{"compound": "amorphous Ge28Sb27Te39Se6", "method": "r2SCAN+rVV10", "remark": "a learned potential made the glass; this method failed its lab check; its conductivities tend to be low", "kAF (T = 300 K) [W/(m·K)]": 0.165, "Dth at 300 K [mm²/s]": 0.130}
{"compound": "85TiO2·8WO3·7ZrO2 glass", "method": "r2SCAN+rVV10", "remark": "a learned potential made the glass; this method failed its lab check; its conductivities tend to be low", "kAF (T = 300 K) [W/(m·K)]": 1.09, "Dth at 300 K [mm²/s]": 0.425}
{"compound": "41.5ZnO·32.7SnO2·13.2In2O3·12.6Ga2O3 glass", "method": "r2SCAN+rVV10", "remark": "a learned potential made the glass; this method failed its lab check; its conductivities tend to be low", "kAF (T = 300 K) [W/(m·K)]": 0.806, "Dth at 300 K [mm²/s]": 0.316}
{"compound": "56.3SiO2·14.9Al2O3·28.7BaO glass", "method": "r2SCAN+rVV10", "remark": "a learned potential made the glass; this method failed its lab check; its conductivities tend to be low", "kAF (T = 300 K) [W/(m·K)]": 0.661, "Dth at 300 K [mm²/s]": 0.361}
{"compound": "amorphous Sn68Zn23Hf9 oxide", "method": "r2SCAN+rVV10", "remark": "a learned potential made the glass; this method failed its lab check; its conductivities tend to be low", "kAF (T = 300 K) [W/(m·K)]": 0.794, "Dth at 300 K [mm²/s]": 0.319}
{"compound": "Ge14Sb18Te51Se17 glass", "method": "r2SCAN+rVV10", "remark": "a learned potential made the glass; this method failed its lab check; its conductivities tend to be low", "kAF (T = 300 K) [W/(m·K)]": 0.135, "Dth at 300 K [mm²/s]": 0.114}
{"compound": "Ge22.22Sb22.22Se55.56 glass", "method": "r2SCAN+rVV10", "remark": "a learned potential made the glass; this method failed its lab check; its conductivities tend to be low", "kAF (T = 300 K) [W/(m·K)]": 0.164, "Dth at 300 K [mm²/s]": 0.122}
{"compound": "Sb53Te28S19 glass", "method": "r2SCAN+rVV10", "remark": "a learned potential made the glass; this method failed its lab check; its conductivities tend to be low", "kAF (T = 300 K) [W/(m·K)]": 0.158, "Dth at 300 K [mm²/s]": 0.127}